Simulation summary

triclinic LaAg(SeO4)2 (space group No. 2) by r2SCAN meta-GGA → C11 118 GPa, C12 48.4 GPa, C13 31.7 GPa, C22 107 GPa, C23 43.1 GPa, C33 92.5 GPa
monoclinic Ba-Au compound Ba4Au3 (space group No. 12) by r2SCAN meta-GGA → C44 10.0 GPa, C55 9.5 GPa, C66 7.4 GPa, C15 -2.9 GPa, C25 1.0 GPa, C35 1.1 GPa
orthorhombic Sr-Zn-In compound Sr3Zn3In2 (space group No. 63) by r2SCAN meta-GGA → C11 62.3 GPa, C12 35.8 GPa, C13 22.9 GPa, C22 52.9 GPa, C23 21.4 GPa, C33 56.7 GPa
monoclinic bismuth aluminum oxide Bi5Al2O12 (space group No. 12) by r2SCAN meta-GGA → C44 59.6 GPa, C55 34.3 GPa, C66 64.3 GPa, C15 8.1 GPa, C25 -1.9 GPa, C35 -27.1 GPa
SbF3 (space group P212121) by r2SCAN meta-GGA → C44 9.1 GPa, C55 8.3 GPa, C66 8.0 GPa
tetragonal lanthanum rhodium phosphide LaRh2P2 (space group No. 139) by r2SCAN meta-GGA → C11 248 GPa, C12 107 GPa, C13 120 GPa, C33 268 GPa, C44 77.9 GPa, C66 71.2 GPa
Sr4P (space group Fdd2) by r²SCAN+rVV10 → C44 13.5 GPa, C55 8.0 GPa, C66 7.4 GPa
triclinic C12H13CdCl2N5 (space group No. 2) by r²SCAN+rVV10 → C45 0.8 GPa, C46 -0.9 GPa, C56 -1.2 GPa